Calculated properties

r²SCAN+rVV10, for the best-conducting or the mean polarisation gives Li₇F (#166) (wavelength: 633, thickness: 10) a lowest plasmon energy (best-conducting or mean polarization) of 6.44 eV.

r²SCAN, for the best-conducting or the mean polarisation predicts that YMg₂S₃ (#12) has a lowest plasmon energy (best-conducting or mean polarization) of 18.10 eV.